According to LDA, GeSn2S5Se [P3m1, #156] has a volume per atom of 21.3 Å³/atom.